We ran DFT (r2SCAN) on La4In2O [I4/mmm] and found that its ρ × λ (worst axis) is 65.5 ×10⁻¹⁶ Ω m².
When orthorhombic Ag5Pt5Ca2 [Pmmm] is calculated with DFT (r2SCAN), the ρ × λ (worst axis) is 19.0 ×10⁻¹⁶ Ω m².
When Y2RuAlC [P4/mmm] is calculated with DFT (r2SCAN), the ρ × λ (worst axis) is 19.9 ×10⁻¹⁶ Ω m².
When tetragonal Al8Au4BaGe [P4mm] is calculated with DFT (r2SCAN), the ρ × λ (worst axis) is 83.4 ×10⁻¹⁶ Ω m².
We ran r2SCAN+rVV10 on monoclinic RhS4 [P2_1/c] and found that its ρ × λ (worst axis) is 108 ×10⁻¹⁶ Ω m².
We ran DFT (r2SCAN) on tetragonal SnNbZr2 [P4/mmm] and found that its ρ × λ (worst axis) is 14.9 ×10⁻¹⁶ Ω m².
We ran DFT (r2SCAN) on B19 PtV [Pmma] and found that its ρ × λ (worst axis) is 18.2 ×10⁻¹⁶ Ω m².
We ran DFT (r2SCAN) on monoclinic GaInMg4 [C2/m] and found that its ρ × λ (worst axis) is 12.5 ×10⁻¹⁶ Ω m².
When BaZn6Ge2 [P4/mmm] is calculated with DFT (r2SCAN), the ρ × λ (worst axis) is 20.2 ×10⁻¹⁶ Ω m².
When tetragonal Al5Rh2Zr [I4/mmm] is calculated with DFT (r2SCAN), the ρ × λ (worst axis) is 31.7 ×10⁻¹⁶ Ω m².
We ran DFT (r2SCAN) on Sr2Ag3AuGa4 [P-4m2] and found that its ρ × λ (worst axis) is 36.6 ×10⁻¹⁶ Ω m².
We ran DFT (r2SCAN) on SrIr2Al10 [Cmcm] and found that its ρ × λ (worst axis) is 45.7 ×10⁻¹⁶ Ω m².